Formula	System	Method	Remark	Isotropic average Tr(A)/3 of the ⁶⁹Ga hyperfine tensor [MHz]	Gallium-69 principal hyperfine value of least magnitude [MHz]	⁶⁹Ga HFC tensor principal value of intermediate magnitude [MHz]	⁶⁹Ga hyperfine tensor eigenvalue of greatest magnitude [MHz]
non-crystalline Ga-Zn oxide of metal composition Ga:Zn = 1:5	Ga atom (neighbours O at 1.82, 1.83, 1.88 and 1.91 Å; nearest metal Zn at 2.75 Å; 4.31 Å from the defect) at an O vacancy holding one H (charge 0; as H on metal; the missing O was bonded to 2 Ga and 1 Zn; nearest metals Ga at 1.9 Å, Ga at 2.0 Å, Ga at 2.5 Å, Zn at 2.5 Å and Zn at 3.1 Å)	LAK on r2SCAN geometries	not checked against measurements; a learned potential made the glass; the isotropic part lacks core polarization; this form is never the stable one in HSE06	-31.4	-31.0	-31.5	-31.8
non-crystalline In-Ga oxide of metal composition In:Ga = 1:5	Ga atom (neighbours O at 1.82, 1.83, 1.88 and 2.01 Å; nearest metal In at 2.85 Å; 3.61 Å from the defect) at an O vacancy holding one H (charge 0; as H on metal; the missing O was bonded to 3 Ga; nearest metals Ga at 1.7 Å, Ga at 1.9 Å, Ga at 2.2 Å, In at 3.1 Å and Ga at 3.4 Å)	HSE06 on r2SCAN geometries	not checked against measurements; a learned potential made the glass; this method's Ga and In couplings were 30 to 70% too small in two measured radicals; the isotropic part lacks core polarization; this form is never the stable one in HSE06	162	153	154	179
a-InGaZnO$_{4}$ (cooling rate 3 K/ps)	Ga atom (neighbours O at 1.85, 1.91, 2.00, 2.01 and 2.06 Å; nearest metal In at 3.03 Å; 2.21 Å from the defect) at interstitial H (charge 0; as H on metal; nearest metals Zn at 1.8 Å, Ga at 2.2 Å, Zn at 2.4 Å, Zn at 2.6 Å and Ga at 2.7 Å)	HSE06 on r2SCAN geometries	a learned potential made the glass; this method's Ga and In couplings were 30 to 70% too small in two measured radicals; the isotropic part lacks core polarization; this form is never the stable one in HSE06	-94.3	-91.4	-93.7	-97.9
amorphous multicomponent oxide with In, Ga and Zn cations in a mole ratio of 3:1:2	Ga atom (neighbours O at 1.84, 1.85, 1.86 and 2.03 Å; nearest metal Ga at 2.82 Å; 1.96 Å from the defect) at an O vacancy holding one H (charge 0; as H on metal; the missing O was bonded to 2 In, 1 Ga and 1 Zn; nearest metals Zn at 1.9 Å, Ga at 2.0 Å, In at 2.1 Å, In at 2.2 Å and Ga at 3.7 Å)	DFT-r2SCAN	not checked against measurements; a learned potential made the glass; it may ionize in a larger cell; this method's Ga and In couplings were 30 to 70% too small in two measured radicals; the isotropic part lacks core polarization; this form is never the stable one in HSE06	122	112	114	141